According to rev-vdW-DF2 on r2SCAN+rVV10 geometries, one Kr atom in amorphous HfAl2O5 (remark: not checked against measurements; a learned potential made the glass; in some cells one of the path's saddles is unconfirmed, so the barrier may be too low, or a lower path may be missing, or counted from a lower form of the glass) has an overall diffusion barrier along the optimal minimum-energy path (MEP) through the glass, referenced to the lowest-energy site (5-cell median) of 4.11 eV.